| compound | space group | functional | remark | formation energy [eV/atom] |
|---|---|---|---|---|
| RbCu3S2 | C2/m | r²SCAN | - | -0.58 |
| In2S2Se | Cc | PET-OMat-S (machine-learned potential) | - | -0.54 |
| LiZnP | P6$_3$mc | LDA | doubtful: it includes the strain energy of another functional's geometry | -0.55 |
| Nb$_6$PdAu | Pm$\bar{3}$ | LDA | - | -0.16 |
| Ag$_3$Cu | I4/mmm | GGA-PBEsol | - | 0.08 |
| ordered AgCl$_{0.75}$Br$_{0.25}$ | I$\bar{4}$2m | MACE-MPA-0 (machine-learned potential) | - | -0.54 |
| Ti8Si5C | I-4 | MS-PBEl | doubtful: it includes the strain energy of another functional's geometry | -0.56 |
| Ca$_2$WO$_5$ | C2/c | GGA-PBEsol | - | -2.78 |
| ordered TlAuSe$_{1.5}$S$_{0.5}$ | Amm2 | r2SCAN+SOC | doubtful: it includes the strain energy of another functional's geometry | -0.24 |
| AuAgIn$_4$ | P4/mmm | LAK | doubtful: it includes the strain energy of another functional's geometry | -0.11 |
| Ca$_3$Te$_2$Se | Immm | vdW-DF2 | - | -1.88 |
| Sr$_2$ScAg$_3$ | P4/mmm | r²SCAN | - | -0.21 |
| ordered Hf$_{0.5}$Zr$_{0.5}$O$_2$ | Pc | GGA-PBEsol | - | -3.54 |
| CsSbO$_2$ | C2/c | TPSS | doubtful: it includes the strain energy of another functional's geometry | -1.57 |
| Cu2GaAlO4 | I-4 | r²SCAN | - | -1.70 |
| TaCo2P2 | P-3m1 | rSCAN | doubtful: it includes the strain energy of another functional's geometry | -0.67 |